Calculated properties

* MgCoZn [Imma, #74]: r2SCAN meta-GGA E$_{form}$ -0.1 eV atom⁻¹
* C$_{3}$H$_{7}$O$_{8}$Yb [P$\bar{1}$, #2]: r2SCAN+rVV10 E$_{form}$ -1.3 eV atom⁻¹
* Sc$_{5}$CoPt$_{4}$ [P4/mmm, #123]: r2SCAN meta-GGA E$_{form}$ -1.1 eV atom⁻¹
* K3Ag2CrF9 [P-3m1]: r2SCAN+U E$_{form}$ -2.5 eV atom⁻¹